Simulation summary

the reaction BH2OC(CF3)(CHC(CF3)(O))* → BHOC(CF3)(CHC(CF3)(O))* + H* on Rh(211) was studied in RPBE//rev-vdW-DF2 (remark: a lower, chelated state may have been missed; the top lies below the separated reactants or products), where its transition-state energy relative to the adsorbed reactant equals -0.25 eV.

Within optB88-vdW//rev-vdW-DF2, the reaction Ru(CH2CHCHCH2)(CO)3* → Ru(CH2CHCHCH2)(CO)2* + CO* on Ru(0001) precovered with 7.5 CO per nm² (1.59 nm² cell) (remark: the same calculation in rev-vdW-DF2 missed its lab check on clean surfaces' barriers; the saddle has no imaginary mode on a rigid slab) is found to have a transition-state energy relative to the adsorbed reactant of 0.00 eV and a TS energy vs. gas-phase reactant of -2.83 eV.

the reaction Mo(C6H6)(CO)3* → Mo(C6H6)(CO)2* + CO* on Mo(110) precovered with 1.7 C6H6 per nm² (1.75 nm² cell) was studied in r2SCAN+rVV10//rev-vdW-DF2 (remark: the same calculation in rev-vdW-DF2 missed its lab check on clean surfaces' barriers; the barrier may be too high, as the path starts above the reactants' lowest state), where its transition-state energy relative to the adsorbed reactant equals 0.72 eV and its TS energy vs. gas-phase reactant equals -5.25 eV.

Ir(CH2CHCH2)(CO)3* → Ir(CH2CHCH)(CO)3* + H* on Ir(111) precovered with 7.4 O/nm² (1.61 nm² of surface per periodic cell) was studied in r2SCAN+rVV10//rev-vdW-DF2 (remark: the same calculation in rev-vdW-DF2 missed its lab check on clean surfaces' barriers; a ligand is bound by another atom than usual; an adsorbed state may be short-lived; the barrier may be far too high, as the path may not begin at the reactant's lowest pose), where its transition-state energy relative to the adsorbed reactant equals 1.20 eV.

Within rev-vdW-DF2, the dissociation of adsorbed AlHF into adsorbed AlH and F on Pt(111) (remark: this method missed its lab check; the saddle has no imaginary mode on a rigid slab) is found to have a transition-state energy relative to the adsorbed reactant of 1.57 eV.

the reaction HfH(cyclo[CCHCHCHCH])(NH)Cl* → HfH(cyclo[CCHCHCHCH])Cl* + NH* on Hf/N-terminated HfN(100) was studied in optB88-vdW//rev-vdW-DF2 (remark: the same calculation in rev-vdW-DF2 missed its lab check), where its transition-state energy relative to the adsorbed reactant equals 1.67 eV.

the dissociation of adsorbed Si2Cl6 into adsorbed SiCl2SiCl3 and adsorbed Cl on the Si-terminated (111) surface of CoSi2 precovered with 2.7 ethylcyclopentadienyl (EtCp) per nm² (1.49 nm² of surface per periodic cell) was studied in rev-vdW-DF2 (remark: this method missed its lab check on clean surfaces' barriers; the barrier may be too high, as the path starts above the reactants' lowest state; the layer rearranges into a higher form than its reference, and a lower one may exist; the barrier may be too low, as DFT didn't follow the whole path), where its transition-state energy relative to the adsorbed reactant equals 1.73 eV and its TS energy vs. gas-phase reactant equals 1.31 eV.

CH3CH(CH3)NCHCHNC(CH2)CH3_ad → CH3CH(CH3)NCH_ad + CH3C(CH2)NCH_ad on NiSi(010) (Ni/Si-term., b < a < c) was studied in rev-vdW-DF2 (remark: this method missed its lab check; the saddle has no imaginary mode on a rigid slab), where its transition-state energy relative to the adsorbed reactant equals 1.43 eV and its TS energy vs. gas-phase reactant equals -2.75 eV.

CH2CO* → CH2* + CO* on Al/Ru-terminated RuAl(110) was studied in RPBE//rev-vdW-DF2 (remark: the saddle is mainly another motion than the bond's breaking), where its transition-state energy relative to the adsorbed reactant equals 0.41 eV and its TS energy vs. gas-phase reactant equals -0.76 eV.